CsNi27Sn9Te18 (P-6m2)
functional: r2SCAN+rVV10
ΔHf: -0.16 eV atom⁻¹

CaGeIn₂Li₄S₄Te₄ (P-42m, No. 111)
functional: DFT-r2SCAN
V/N: 27.4 Å3/atom

BaCaScGaSnO3 (P4/nmm), (103) surface
functional: DFT-r2SCAN
electron work function: 2.50 eV

Ag2TiAl (P4mm)
functional: DFT-r2SCAN
bulk elastic modulus: 113 GPa

Ca₂O₅TiZn (Pnma, No. 62)
functional: r2SCAN+rVV10
electron self-trapping energy: 0.07 eV
separation between the self-trapped electron level and the bottom of the conduction band: 0.69 eV

GeLiRhTi (F-43m, No. 216)
functional: DFT-HSE06
calculated energy gap: 1.88 eV

Ga₁₆Ni₇PdS₃₂ (C2/m, No. 12)
functional: r2SCAN+rVV10
remark: the magnetic order is undecided
magnetic moment per atom: 0.07 μB/atom

L21 GeRu₂V, (110) face
functional: r2SCAN+rVV10
electron work function: 4.61 eV

Ag₂MgS₄Sn (I-4, No. 82)
functional: r2SCAN+rVV10
shear modulus: 13 GPa
elastic modulus: 37 GPa

CMo₂ (Pnnm, No. 58)
functional: DFT-r2SCAN
magnetic moment per atom: 0.00 μB/atom

GdHfTaO6 (P21/c)
functional: DFT-r2SCAN
ΔHf: -3.58 eV atom⁻¹

Ni2GeAs (P-6m2)
functional: DFT-r2SCAN
magnetic moment per atom: 0.00 μB/atom

Au₄CaInZn (I-4m2, No. 119)
functional: DFT-r2SCAN
ΔHf: -0.49 eV atom⁻¹

CaHfLaO₆Sc (Pc, No. 7), (100) face
functional: DFT-r2SCAN
surface formation energy: 1.37 J/m²

Cu₃O₁₂Ta₂Ti₂ (Pn-3, No. 201)
functional: r2SCAN+U
max. atomic moment: 0.70 μ_B
spontaneous magnetization: 0.00 T
energy of the lowest non-ferromagnetic order relative to the ferromagnetic state: -4 meV per magnetic atom

RbY2ThO2N2 (R-3m), (0001) surface, another cut
functional: r2SCAN+rVV10
surface formation energy: 0.88 J/m²

BBiO₃ (R-3c, No. 167)
functional: DFT-r2SCAN
clamped-ion permittivity ε∞ computed with the r2SCAN functional: 4.54

As₂Cs₈NbS₆Ta (P1, No. 1)
functional: HSE06+D3
V/N: 34.8 Å3/atom

Ni₃Rh (Pm-3m, No. 221)
functional: DFT-r2SCAN
max. atomic moment: 0.97 μ_B
spontaneous magnetization: 0.89 T
magnitude of the spin polarization at the Fermi level: 75 %
energy of the lowest non-ferromagnetic order relative to the ferromagnetic state: 76 meV per magnetic atom

Mg4CdO5 (C2/m)
functional: DFT-r2SCAN
bulk elastic modulus: 159 GPa

InPaRu₂ (Fm-3m, No. 225)
functional: r2SCAN+rVV10
V/N: 18.2 Å3/atom

NbBBi (Cmcm)
functional: DFT-r2SCAN
magnetic moment per atom: 0.00 μB/atom

F₅KMg₂O₂Sr₂ (I4/mmm, No. 139)
functional: r2SCAN+rVV10
ΔHf: -3.53 eV atom⁻¹

Zn8GaGe7N16 (P1)
functional: DFT-r2SCAN
magnetic moment per atom: 0.00 μB/atom

Ir9(NH3)2(AsS)9 (P21)
functional: rev-vdW-DF2
D_calc: 8.97 g/cm3
decomposition energy (negative if stable): 32 meV per atom

S₈Ta₃W (Pma2, No. 28)
functional: r2SCAN+rVV10
interlayer slip barrier per unit area: 0.18 meV/Å²
sliding barrier ΔE_slide (larger value if there are two inequivalent gaps): 0.18 meV/Å²

B₈Ga₂Ti₇Tl₂ (Pmn2₁, No. 31)
functional: DFT-r2SCAN
ΔHf: -0.77 eV atom⁻¹

GeRu₄SnTa₂ (I4₁/amd, No. 141)
functional: DFT-r2SCAN
ΔHf: -0.36 eV atom⁻¹

AlCrO₅Sr₂ (Ima2, No. 46)
functional: DFT-r2SCAN
shear modulus: 75 GPa
elastic modulus: 189 GPa

ClLuO₄W (P-1, No. 2)
functional: DD-r2SCANH with spin-orbit coupling
lowest direct band-to-band transition energy minus band gap in DD-r2SCANH: 0.27 eV

NASICON-type As₃NaO₁₂Zr₂
functional: DFT-r2SCAN
mean specific surface energy of the Wulff polyhedron: 0.79 J/m²
percentage of total facet area from the dominant form in the equilibrium morphology: 74 %
Wulff shape flatness: 1.09
degree of elongation of the equilibrium particle shape: 1
ECS sphericity: 0.87
nanoparticle formation energy (size 5 nm): -2.158 eV atom⁻¹

MoNa₃Nb₃O₁₂ (R-3, No. 148)
functional: DFT-r2SCAN
calculated energy gap: 3.72 eV